{"compound": "gas-phase reaction GaMe2(SH) → GaMe2 + SH", "method": "a collision-limit estimate on ωB97M(2)//PBE0-D3(BJ)", "remark": "not checked against measurements", "upper limit of log10 k∞ (k∞ in s⁻¹) at 200 °C": -24.2, "upper limit of log10 k∞ (k∞ in s⁻¹) at 300 °C": -16.9, "upper limit of log10 k∞ (k∞ in s⁻¹) at 400 °C": -11.9}
{"compound": "gas-phase reaction [In(OtBu)3]2 → 2 In(OtBu)3", "method": "a collision-limit estimate on PBE0-D3(BJ)", "remark": "not checked against measurements", "upper limit of log10 k∞ (k∞ in s⁻¹) at 200 °C": -4.3, "upper limit of log10 k∞ (k∞ in s⁻¹) at 300 °C": 0.1, "upper limit of log10 k∞ (k∞ in s⁻¹) at 400 °C": 3.1}
{"compound": "gas-phase reaction Sn(guan)2 → Sn(guan) + guan", "system": "guan: N,N'-diisopropyl-2-dimethylamidoguanidinato", "method": "a collision-limit estimate on r2SCAN-D4//PBE0-D3(BJ)", "remark": "not checked against measurements", "upper limit of log10 k∞ (k∞ in s⁻¹) at 200 °C": -7.8, "upper limit of log10 k∞ (k∞ in s⁻¹) at 300 °C": -2.6, "upper limit of log10 k∞ (k∞ in s⁻¹) at 400 °C": 1.1}
{"compound": "the gas-phase reaction Ni(CO)3(NCMe) → Ni(CO)2(NCMe) + CO", "system": "NCMe: acetonitrile", "method": "a collision-limit estimate on ωB97M(2)//PBE0-D3(BJ)", "remark": "not checked against measurements", "upper limit of log10 k∞ (k∞ in s⁻¹) at 200 °C": 3.2, "upper limit of log10 k∞ (k∞ in s⁻¹) at 300 °C": 5.8, "upper limit of log10 k∞ (k∞ in s⁻¹) at 400 °C": 7.7}
{"compound": "gas-phase reaction Ga(MeCp)3 → Ga(MeCp)2 + MeCp", "method": "a collision-limit estimate on PBE0-D3(BJ)", "remark": "not checked against measurements", "upper limit of log10 k∞ (k∞ in s⁻¹) at 200 °C": -5.1, "upper limit of log10 k∞ (k∞ in s⁻¹) at 300 °C": -0.5, "upper limit of log10 k∞ (k∞ in s⁻¹) at 400 °C": 2.8}
{"compound": "gas-phase reaction TiF2(OH)2 → TiF2(OH) + OH", "method": "a collision-limit estimate on ωB97M(2)//PBE0-D3(BJ)", "remark": "not checked against measurements", "upper limit of log10 k∞ (k∞ in s⁻¹) at 200 °C": -31.1, "upper limit of log10 k∞ (k∞ in s⁻¹) at 300 °C": -22.6, "upper limit of log10 k∞ (k∞ in s⁻¹) at 400 °C": -16.7}
{"compound": "gas-phase reaction [Sr(NH2)2]2 → 2 Sr(NH2)2", "method": "a collision-limit estimate on ωB97M-V//PBE0-D3(BJ)", "remark": "not checked against measurements", "upper limit of log10 k∞ (k∞ in s⁻¹) at 200 °C": -12.8, "upper limit of log10 k∞ (k∞ in s⁻¹) at 300 °C": -7.3, "upper limit of log10 k∞ (k∞ in s⁻¹) at 400 °C": -3.5}
{"compound": "gas-phase reaction Cr(CO)5(NMe3) → Cr(CO)4(NMe3) + CO", "method": "a collision-limit estimate on ωB97M-V//PBE0-D3(BJ)", "remark": "not checked against measurements", "upper limit of log10 k∞ (k∞ in s⁻¹) at 200 °C": 4.7, "upper limit of log10 k∞ (k∞ in s⁻¹) at 300 °C": 7.2, "upper limit of log10 k∞ (k∞ in s⁻¹) at 400 °C": 9.0}
{"compound": "gas-phase reaction WOCl4(NHMe2) → WOCl4 + HNMe2", "method": "a collision-limit estimate on PBE0-D3(BJ)", "remark": "not checked against measurements", "upper limit of log10 k∞ (k∞ in s⁻¹) at 200 °C": 8.2, "upper limit of log10 k∞ (k∞ in s⁻¹) at 300 °C": 10.0, "upper limit of log10 k∞ (k∞ in s⁻¹) at 400 °C": 11.3}
{"compound": "gas-phase reaction SnEtCl3 → SnEtCl2 + Cl", "method": "a collision-limit estimate on PBE0-D3(BJ)", "remark": "not checked against measurements", "upper limit of log10 k∞ (k∞ in s⁻¹) at 200 °C": -22.7, "upper limit of log10 k∞ (k∞ in s⁻¹) at 300 °C": -15.7, "upper limit of log10 k∞ (k∞ in s⁻¹) at 400 °C": -10.9}
{"compound": "gas-phase reaction CHBr3 → CHBr2 + Br", "method": "a collision-limit estimate on ωB97M(2)//PBE0-D3(BJ)", "remark": "not checked against measurements", "upper limit of log10 k∞ (k∞ in s⁻¹) at 200 °C": -10.4, "upper limit of log10 k∞ (k∞ in s⁻¹) at 300 °C": -5.5, "upper limit of log10 k∞ (k∞ in s⁻¹) at 400 °C": -2.1}
{"compound": "gas-phase reaction SiH2(NMe3) → SiH2 + NMe3", "method": "a collision-limit estimate on ωB97M(2)//PBE0-D3(BJ)", "remark": "not checked against measurements", "upper limit of log10 k∞ (k∞ in s⁻¹) at 200 °C": 2.2, "upper limit of log10 k∞ (k∞ in s⁻¹) at 300 °C": 4.9, "upper limit of log10 k∞ (k∞ in s⁻¹) at 400 °C": 6.8}
{"compound": "the gas-phase reaction P(vinyl)Cl2 → PCl2 + vinyl", "method": "a collision-limit estimate on PBE0-D3(BJ)", "remark": "not checked against measurements", "upper limit of log10 k∞ (k∞ in s⁻¹) at 200 °C": -15.9, "upper limit of log10 k∞ (k∞ in s⁻¹) at 300 °C": -9.8, "upper limit of log10 k∞ (k∞ in s⁻¹) at 400 °C": -5.5}
{"compound": "gas-phase reaction Pb(NMe2)3 → Pb(NMe2)2 + NMe2", "method": "a collision-limit estimate on PBE0-D3(BJ)", "remark": "not checked against measurements; at the collision or kT/h limit", "upper limit of log10 k∞ (k∞ in s⁻¹) at 300 °C": 13.1}
{"compound": "gas-phase reaction LaCp3(C2H4) → LaCp3 + C2H4", "method": "a collision-limit estimate on r2SCAN-D4//PBE0-D3(BJ)", "remark": "not checked against measurements", "upper limit of log10 k∞ (k∞ in s⁻¹) at 200 °C": 12.9}
{"compound": "gas-phase reaction SnCl3(dmae) → SnCl3 + dmae", "system": "dmae: 2-dimethylaminoethoxo", "method": "a collision-limit estimate on PBE0-D3(BJ)", "remark": "not checked against measurements", "upper limit of log10 k∞ (k∞ in s⁻¹) at 200 °C": -15.6, "upper limit of log10 k∞ (k∞ in s⁻¹) at 300 °C": -9.3, "upper limit of log10 k∞ (k∞ in s⁻¹) at 400 °C": -4.8}
{"compound": "gas-phase reaction GeCl3I → GeCl2I + Cl", "method": "a collision-limit estimate on ωB97M(2)//PBE0-D3(BJ)", "remark": "not checked against measurements", "upper limit of log10 k∞ (k∞ in s⁻¹) at 200 °C": -22.4, "upper limit of log10 k∞ (k∞ in s⁻¹) at 300 °C": -15.4, "upper limit of log10 k∞ (k∞ in s⁻¹) at 400 °C": -10.5}
{"compound": "gas-phase reaction WCl5(SMe2) → WCl5 + Me2S", "method": "a collision-limit estimate on PBE0-D3(BJ)", "remark": "not checked against measurements; spin-orbit coupling is treated only roughly", "upper limit of log10 k∞ (k∞ in s⁻¹) at 200 °C": 7.7, "upper limit of log10 k∞ (k∞ in s⁻¹) at 300 °C": 9.5, "upper limit of log10 k∞ (k∞ in s⁻¹) at 400 °C": 10.8}
{"compound": "the gas-phase reaction [MoOF4]2 → 2 MoOF4", "method": "a collision-limit estimate on ωB97M(2)//PBE0-D3(BJ)", "remark": "not checked against measurements; at the collision or kT/h limit", "upper limit of log10 k∞ (k∞ in s⁻¹) at 400 °C": 13.1}
{"compound": "gas-phase reaction BFCl2 → BFCl + Cl", "method": "a collision-limit estimate on ωB97M(2)//PBE0-D3(BJ)", "remark": "not checked against measurements", "upper limit of log10 k∞ (k∞ in s⁻¹) at 200 °C": -38.4, "upper limit of log10 k∞ (k∞ in s⁻¹) at 300 °C": -28.7, "upper limit of log10 k∞ (k∞ in s⁻¹) at 400 °C": -21.9}
{"compound": "gas-phase reaction Mg(acac)2(PMe3) → Mg(acac)2 + PMe3", "system": "acac: acetylacetonato", "method": "a collision-limit estimate on ωB97M-V//PBE0-D3(BJ)", "remark": "not checked against measurements; at the collision or kT/h limit", "upper limit of log10 k∞ (k∞ in s⁻¹) at 200 °C": 13.0}
{"compound": "the gas-phase reaction Mo(CO)5(thf) → Mo(CO)4(thf) + CO", "system": "thf: tetrahydrofuran", "method": "a collision-limit estimate on CCSD(T)//PBE0-D3(BJ)", "remark": "not checked against measurements", "upper limit of log10 k∞ (k∞ in s⁻¹) at 200 °C": 3.3, "upper limit of log10 k∞ (k∞ in s⁻¹) at 300 °C": 5.9, "upper limit of log10 k∞ (k∞ in s⁻¹) at 400 °C": 7.8}
{"compound": "gas-phase reaction GeMe2Cl2 → GeMe2Cl + Cl", "method": "a collision-limit estimate on ωB97M-V//PBE0-D3(BJ)", "remark": "not checked against measurements", "upper limit of log10 k∞ (k∞ in s⁻¹) at 200 °C": -28.5, "upper limit of log10 k∞ (k∞ in s⁻¹) at 300 °C": -20.6, "upper limit of log10 k∞ (k∞ in s⁻¹) at 400 °C": -14.9}
{"compound": "gas-phase reaction NiCl2(NHMe2) → NiCl2 + HNMe2", "method": "a collision-limit estimate on r2SCAN-D4//PBE0-D3(BJ)", "remark": "not checked against measurements", "upper limit of log10 k∞ (k∞ in s⁻¹) at 200 °C": 2.0, "upper limit of log10 k∞ (k∞ in s⁻¹) at 300 °C": 4.7, "upper limit of log10 k∞ (k∞ in s⁻¹) at 400 °C": 6.5}